Computed values

The (110) surface of AlSb [F-43m] (13.2 Å film) was studied in PBE, where its computed Eg (direct) equals 1.277 eV. Experimentally, bulk AlSb (F-43m) has a smallest direct gap of 2.22 eV (300 K).